## Y₃ScGeBiSe₂ (Pm, no. 6)
r²SCAN results
mean Se-site bond distance (CN = 6): 2.963 Å

## ULi₂Se₃ (C2/m, no. 12)
GGA-PBEsol results
mean Se-site bond distance (CN = 6): 2.780 Å